| Compound | Space group | System | Theory | Remark | E_surf [J/m²] | experimental value |
|---|---|---|---|---|---|---|
| TaW2Mo | Cmm2 | (010) surface, 4.5 Å film | LDA | doubtful: it includes the strain energy of another functional's geometry | 3.27 | - |
| (11-20)-oriented SrSnSe2 surface | R-3m | 8.8 Å slab | LAK | doubtful: it includes the strain energy of another functional's geometry | 0.36 | - |
| (100)-oriented Ag2CuSn surface | Pmn21 | 6.9 Å slab | LDA | - | 0.96 | - |
| (001)-oriented MgCuAl2 surface | Cmcm | 14.1 Å slab | PBE | doubtful: it includes the strain energy of another functional's geometry | 1.37 | - |
| MoPb2 | P6222 | (0001) surface, 10.1 Å film | PBEsol | - | 0.79 | - |
| (10-11)-oriented elemental magnesium surface | R-3m | 11.0 Å slab | EAM (force field) | - | 0.37 | Mg (P63/mmc): mean surface energy 0.79 J/m² |
| (001)-oriented PdNiGeSi surface | P21 | 5.6 Å slab | r2SCAN+rVV10 | doubtful: it includes the strain energy of another functional's geometry | 1.16 | - |
| HfSiC2 | P3m1 | (11-20) surface, 8.3 Å film | r2SCAN | doubtful: it includes the strain energy of another functional's geometry | 1.59 | - |
| galena (lead monosulfide) | - | (001) surface, 9.0 Å slab | PBE | - | 0.23 | - |
| (100)-oriented polar orthorhombic hafnium(IV) oxide surface | Pca21 | 10.4 Å slab | revPBE | doubtful: it includes the strain energy of another functional's geometry | 1.32 | - |
| (001)-oriented C54 titanium disilicide surface | Fddd | 10.6 Å slab | MS2 | doubtful: it includes the strain energy of another functional's geometry | 2.12 | - |
| (11-20)-oriented wurtzite aluminum monophosphide surface | P63mc | 3.9 Å slab | WC | doubtful: it includes the strain energy of another functional's geometry | 0.81 | - |
| (111)-oriented dicesium tin hexaiodide double perovskite surface | - | 7.0 Å slab | PBE | - | 0.04 | - |
| (110)-oriented TiWSi4 surface | F222 | 6.1 Å slab | PBEsol | - | 2.67 | - |
| (11-20)-oriented In2PSb surface | R3m | 8.8 Å slab | PET-OMat-S (machine-learned potential) | - | 0.35 | - |
| (111)-oriented fcc elemental rhodium surface | - | 4.4 Å slab | r2SCAN | - | 2.24 | - |
| (10-10)-oriented MgScPtSi surface | P63mc | 3.7 Å slab | MACE-MPA-0 (machine-learned potential) | - | 1.39 | - |
| (001)-oriented Co2Cu surface | P2/m | 6.1 Å slab | r2SCAN+rVV10 | doubtful: it includes the strain energy of another functional's geometry | 2.09 | - |
| (0001)-oriented β-tritin tetranitride surface | - | 3.5 Å slab | PBE | - | 0.79 | - |
| NaH | Fm-3m | (001) surface, 12.0 Å film | PET-MAD-S 1.6+D3(BJ) (machine-learned potential) | - | 0.41 | - |
| VNbO4 | Imm2 | (100) surface, 7.9 Å film | SevenNet-l3i5 (machine-learned potential) | - | 0.44 | - |
| InN | F-43m | (110) surface, 8.9 Å film | LDA | doubtful: it includes the strain energy of another functional's geometry | 1.55 | - |
| Be2Cd2HgTe5 | R3m | (11-20) surface, 6.4 Å film | PET-OMAD-S (machine-learned potential) | - | 0.22 | - |
| (010)-oriented MgCd3O4 surface | Amm2 | 12.9 Å slab | LDA | doubtful: it includes the strain energy of another functional's geometry | 0.89 | - |
| Al2InGa2P3As2 | Cm | (010) surface, 6.0 Å film | r2SCAN | doubtful: it includes the strain energy of another functional's geometry | 0.87 | - |
| ZrRuP | Pnma | (010) surface, 7.7 Å film | PBEsol | - | 2.62 | - |
| (110)-oriented MoTi surface | Pm-3m | 11.1 Å slab | PET-OMat-S (machine-learned potential) | - | 1.91 | - |
| (110)-oriented HfTaSi surface | Fmmm | 6.7 Å slab | PBE | - | 2.44 | - |
| zinc-blende MgSe | F-43m | (110) surface, 12.6 Å film | SevenNet-0+D3(BJ) (machine-learned potential) | - | 0.70 | - |
| (100)-oriented Nb2CN surface | Imm2 | 9.0 Å slab | MACE-MPA-0 (machine-learned potential) | - | 2.13 | - |
| (110)-oriented RhAl3 surface | P4/mmm | 4.0 Å slab | LDA | doubtful: it includes the strain energy of another functional's geometry | 1.67 | - |
| (11-20)-oriented Zn3SSe2 surface | P3m1 | 6.0 Å slab | PET-MAD-S 1.6+D3(BJ) (machine-learned potential) | - | 0.64 | - |